{"compound": "(0001) surface of β-Si₃N₄ covered by 6.0 NH₂ and 6.0 NH per nm²", "system": "reaction N-H* + HfCp(NMe2)3 → N-Hf(C5H5)(NMe2)2* + HNMe2 (first ligand exchange), 1.50 nm² cell", "method": "rev-vdW-DF2//r²SCAN+rVV10", "remark": "not checked against measurements; includes a rearrangement after desorption", "desorption energy of the gaseous product [eV]": -0.56}
{"compound": "α-quartz SiO₂(0001) with a geminal silanol density of 9.7 × 10^14 OH/cm²", "system": "etch step (*O)2SiF2 + HF(g) + HF(g) → (*O)SiF3 + *OH + HF(g) (HF breaking the Si-O back bond, with a second HF as the proton's relay), 1.44 nm² cell", "method": "RPBE//r²SCAN+rVV10", "remark": "not checked against measurements; a better way to the gas may need less", "product desorption energy [eV]": -0.01}
{"compound": "clean a-HfO₂", "system": "etch step *OH + *OH → *O + H2O(g) (H2O forming from OH and a neighbouring OH; once the site has reacted with 2 HBr), 1.19 nm² cell", "method": "r²SCAN+rVV10", "remark": "not checked against measurements; one patch of a glass that a learned potential made", "product desorption energy [eV]": 1.19}
{"compound": "(100)-(2×1) Si₀.₅Ge₀.₅ with one Cl on each dimer atom", "system": "etch step (*Si)SiCl3 + Cl(g) → *Si• + SiCl4(g) (Cl• breaking the last Si-Si back bond; once the site has reacted with 2 Cl2), 1.22 nm² cell", "method": "r²SCAN+rVV10", "remark": "not checked against measurements; includes the strain of a crowded layer; one random arrangement of the alloy; other bonds change too", "product desorption energy [eV]": 0.32}
{"compound": "silicon (100)-(2×1) surface passivated with one OH and one H per dimer, OH groups in a line on one side of the dimer row", "system": "reaction O-H* + O-Si(SiCl3)Cl2* → (O)2Si(SiCl3)Cl* + HCl (later ligand exchange; following O-H* + Si2Cl6 → O-Si(SiCl3)Cl2* + HCl; the grafted Si is bonded to one O of the surface; SiCl3 = trichlorosilyl), 1.18 nm² cell", "method": "ωB97M-V//r²SCAN+rVV10 with a CCSD(T) cluster correction", "remark": "not checked against measurements; includes a rearrangement after desorption; may be largely strain", "desorption energy of the gaseous product [eV]": -0.18}
{"compound": "Ru(0001) bearing 4.0 terrace Cl per nm²", "system": "etch step *RuO3 + *Cl → RuO3Cl(g) (the Ru is an adatom, and takes Cl from the terrace), 1.01 nm² cell", "method": "RPBE//r²SCAN+rVV10", "remark": "not checked against measurements; a structure isn't fully relaxed; the open-shell product is less sure", "E_des (from the most stable adsorbed form found) [eV]": 3.15}
{"compound": "m-ZrO₂(001) surface hydroxylated with 7.5 bridge-bonded OH per nm²", "system": "reaction O-H* + ZrCp(NMe2)3 → O-Zr(C5H5)(NMe2)2* + HNMe2 (first ligand exchange), 1.07 nm² cell", "method": "rev-vdW-DF2//r²SCAN+rVV10", "remark": "not checked against measurements; includes a rearrangement after desorption", "desorption energy of the gaseous product [eV]": -0.29}
{"compound": "AlN(10-10), with one NH2 on each top Al and one H on each top N", "system": "reaction N-H* + ZrCp(NMe2)3 → N-Zr(C5H5)(NMe2)2* + HNMe2 (first ligand exchange), 0.93 nm² cell", "method": "r²SCAN+rVV10", "remark": "not checked against measurements; includes a rearrangement after desorption", "desorption energy of the gaseous product [eV]": -0.21}
{"compound": "Ge(111) whose outermost Ge atoms each hold one H", "system": "reaction Ge-H* + MoO2Cl2 → Ge-MoO2Cl* + HCl (ligand exchange on a hydrogen-ended surface), 1.25 nm² cell", "method": "HSE06-D3(BJ)//r²SCAN+rVV10 with a CCSD(T) cluster correction", "remark": "not checked against measurements", "desorption energy of the gaseous product [eV]": 0.04}
{"compound": "hydroxyl-covered α-Al₂O₃(0001) surface bearing 15.3 bridging OH groups nm⁻²", "system": "reaction O-H* + ZrCp(NMe2)3 → O-Zr(C5H5)(NMe2)2* + HNMe2 (first ligand exchange), 1.37 nm² cell", "method": "r²SCAN+rVV10", "remark": "not checked against measurements; includes a rearrangement after desorption", "desorption energy of the gaseous product [eV]": -0.40}
{"compound": "otherwise clean silicon(001)-2×1 with one gallium atom bonded to the first atom as its dimer partner", "system": "reaction H* + H* → H2(g) (recombinative desorption) at neighbouring atoms of two dimers in one row (Si-H and Si-H), 2.36 nm² cell", "method": "rev-vdW-DF2//r²SCAN+rVV10", "remark": "not checked against measurements; a bare dimer is flat rather than buckled in some state; includes a rearrangement after desorption", "desorption energy of the gaseous product [eV]": -0.16}
{"compound": "hydroxylated (0001) slab of hexagonal La₂O₃ bearing 10.0 OH per square nanometer of surface", "system": "reaction O-Hf(C5H5)(NMe2)2* + H2O → O-Hf(C5H5)(NMe2)(OH)* + HNMe2 (co-reactant's ligand exchange; following O-H* + HfCp(NMe2)3 → O-Hf(C5H5)(NMe2)2* + HNMe2; the grafted Hf is bonded to one O and one OH of the surface), 1.20 nm² cell", "method": "ωB97M-V//r²SCAN+rVV10", "remark": "not checked against measurements; includes a rearrangement after desorption; other bonds change too", "desorption energy of the gaseous product [eV]": -0.74}
{"compound": "unmodified anatase TiO₂(101)", "system": "etch step *OH + *OH → *O + H2O(g) (H2O forming from OH and a neighbouring OH; once the site has reacted with 2 HCl), 1.16 nm² cell", "method": "r²SCAN+rVV10", "remark": "not checked against measurements", "product desorption energy [eV]": 0.76}
{"compound": "Mo(110) bearing 5.4 terrace Cl per nm²", "system": "etch step *MoO2 + *Cl → MoO2Cl(g) (the Mo is an adatom, and takes Cl from the terrace), 1.12 nm² cell", "method": "RPBE//r²SCAN+rVV10", "remark": "not checked against measurements; the open-shell product is less sure", "E_des (from the most stable adsorbed form found) [eV]": 3.27}
{"compound": "GaN(10-10) facet whose top Ga atoms each carry one OH and whose top N atoms each carry one H", "system": "etch step *Ga + *NH2 + HF(g) → *Ga-F + NH3(g) (HF turning NH2 into NH3; once the site has reacted with 1 HF), 0.99 nm² cell", "method": "r²SCAN+rVV10", "remark": "not checked against measurements; a better way to the gas may need less", "desorption energy of the gas-phase product [eV]": 0.64}
{"compound": "amorphous form of AlOF", "system": "ligand transfer F* + Hacac → acac* + HF, which hands acac to a top Al atom (originally bonded to 4 F and 2 O), 1.39 nm² cell", "method": "HSE06-D3(BJ)//r²SCAN+rVV10", "remark": "not checked against measurements; includes a rearrangement after desorption; one site of one small amorphous model; other bonds change too; the product has a lower form; the starting site has a lower form", "product desorption energy [eV]": -0.47}